First-principles data

| Crystal | System | Theory | Remark | Result |
|---|---|---|---|---|
| Y,Nb-codoped polar orthorhombic ZrO2 (Pca2₁) with 12.5% Y and 12.5% Nb on the cation sites | zero pressure, single Zr24Y4Nb4O64 SQS realization, uniform (no nucleation or domain walls) switching through the tetragonal phase | HSE06 on r²SCAN+rVV10 geometries | - | computed energy band gap (at the transition state) 4.75 eV |
| bilayer of WSSe (Se-W-S from the bottom) on WSSe (S-W-Se from the bottom) in AbA CbC stacking | sites labeled bottom to top, uppercase for anions and lowercase for cations | rev-vdW-DF2 with spin-orbit coupling | not checked against measurements | computed energy band gap 1.32 eV |
| Gd,Ta-codoped polar orthorhombic Hf0.5Zr0.5O2 (Pca2₁) with 12.5% Gd and 12.5% Ta on the cation sites | zero pressure, one Hf12Zr12Gd4Ta4O64 SQS | HSE06 on r²SCAN+rVV10 geometries | not checked against measurements; 4f levels left out | computed energy band gap (counting any defect levels) 5.19 eV |
| Ruddlesden-Popper-type Sr2ZrO4 | (001) thin film, -2% biaxial epitaxial strain, Pbca symmetry | PBEsol | not checked against measurements | computed energy band gap 3.79 eV |
| polar orthorhombic (Pca21) Hf0.5Zr0.5O2 with Sc on 6.25% of the cation sites and compensating vacancies on 1.56% of the O sites | (001) film at +1% biaxial strain, one quasi-random Hf15Zr15Sc2O63 cell, uniform polarization reversal through the tetragonal structure | HSE06 on r²SCAN+rVV10 geometries | - | computed energy band gap (at the transition state) 5.48 eV |
| wz-AlN:Mg,Zr with 16.7% Mg and 16.7% Zr as percentages of all cation sites | (0001) film, -1% biaxial strain, one Al32Mg8Zr8N48 SQS | HSE06 on r²SCAN+rVV10 geometries | this method missed its lab check | computed energy band gap (counting any defect levels) 3.23 eV |
| 3-layer WSe2 with AbA CaC AcA stacking | sites labeled bottom to top, uppercase for anions and lowercase for cations | r²SCAN+rVV10 | not checked against measurements | computed energy band gap 1.35 eV |
| the head-to-tail 90° domain wall on (101) in polar orthorhombic (Pca21) HfO2 | a twin that exchanges a and c, by the operation (c,b,a) | HSE06 on r²SCAN+rVV10 geometries | not checked against measurements | computed energy band gap (of a single domain, on the supercell's k-mesh) 6.07 eV; computed energy band gap (with the walls, on the supercell's k-mesh) 5.95 eV; valence band maximum referenced to the monodomain VBM 0.03 eV; change in conduction band minimum from the single-domain value -0.09 eV; size of the potential step across the wall 0.19 eV |